[r2SCAN+rVV10] TaOF3 in Cmcm: incompressibility = 77 GPa
[r2SCAN] Ba2 Ca3 Pt2 in No. 12: incompressibility = 20 GPa
[r2SCAN] In3 La3 Pt2 Rh1 in No. 189: incompressibility = 91 GPa
[r2SCAN] Pd3 Te1 in No. 225: incompressibility = 146 GPa
[r2SCAN] Ga2 Pd1 Y1 Zn1 in No. 119: incompressibility = 102 GPa
[r2SCAN] La2Zn15Al2 in R-3m: incompressibility = 88 GPa
[r2SCAN] Au6 Ge2 Sb1 in No. 12: incompressibility = 103 GPa
[r2SCAN] Hf1 In2 Sc9 in No. 123: incompressibility = 65 GPa
[r2SCAN] Cu2 F6 Zn1 in No. 58: incompressibility = 59 GPa
[r2SCAN+rVV10] P1 S1 Te2 Y4 in No. 10: incompressibility = 79 GPa
[r2SCAN] Ag1 Au2 La2 in No. 127: incompressibility = 71 GPa
[r2SCAN] C1 Ga2 Mn6 N1 in No. 225: incompressibility = 122 GPa
[r2SCAN] B4 H20 K2 Mg1 N4 in No. 88: incompressibility = 14 GPa
[r2SCAN+rVV10] Mg2HgZnSe4 in I-42m: incompressibility = 55 GPa
[r2SCAN+rVV10] C8H16Br4S4Sn in No. 63: incompressibility = 15 GPa
[r2SCAN+rVV10] As1 P1 Sb2 Sr6 in No. 14: incompressibility = 35 GPa
[r2SCAN] Ta8Mo in I4/mmm: incompressibility = 210 GPa
[r2SCAN+rVV10] Cr1 Nb1 Se5 in No. 11: incompressibility = 42 GPa
[r2SCAN] Sc1 Y7 in No. 225: incompressibility = 38 GPa
[r2SCAN] Cu2 Hf1 Se5 Sr2 in No. 12: incompressibility = 52 GPa
[r2SCAN+rVV10] Ag1 Ga2 Se4 in No. 111: incompressibility = 43 GPa
[r2SCAN] As1 Au4 Ba2 Ge3 in No. 115: incompressibility = 75 GPa
[r2SCAN] Au2 Sb1 Se1 in No. 8: incompressibility = 34 GPa
[r2SCAN] Ho1 In3 in No. 221: incompressibility = 62 GPa